Calculated properties

At the r²SCAN level, a dilute Be solute in Nb2C (P-3m1) shows a heat of solution of Be on C's site of 1.44 eV, a heat of solution of Be on C's site at saturation of 1.89 eV and a change of volume by one atom of Be on C's site of 3.6 Å³.